## Mg4CdSe5 (Cmc21)
r2SCAN+rVV10 results
bulk modulus B$_{0}$: 51 GPa